First-principles data

DFT-LDA run on Pb3S2Se2Sn (Cmmm, No. 65), under an applied pressure of 6 GPa finished: lowest optical phonon at the zone centre (negative if imaginary) = 36.51 cm⁻¹
HSE run on GeO4Zr (Cmmm, No. 65), -2.25% uniaxial strain parallel to [100] finished: calculated band gap = 3.19 eV
B3LYP run on Ag2GeS2Se2Zn (C2, No. 5) (remark: doubtful: it includes the strain energy of another functional's geometry) finished: energy of mixing from Ag2ZnGeS4 and Ag2ZnGeSe4 in the I-42m structure = 4.562 meV/atom
GGA-PBEsol run on CuHfP (P-6m2, No. 187) finished: volume = 14.5 Å³ per atom
GGA-PBEsol run on half-Heusler CoMnTe (remark: without LO-TO splitting) finished: highest zone-center phonon frequency = 253 cm⁻¹
PET-OMat-S+D3(BJ) (machine-learned potential) run on ordered Li3Sb0.75As0.25 (Pm-3m, No. 221) finished: bulk modulus = 39 GPa
GLLB-SC run on YGaN2 (P-4m2) finished: hole mass (harmonic mean over directions) = 1.598 m_e
GGA-PBEsol run on Al2GaP2Sb (I-4m2, No. 119), -2.4% uniaxial strain parallel to [001] finished: volume = 22.8 Å³ per atom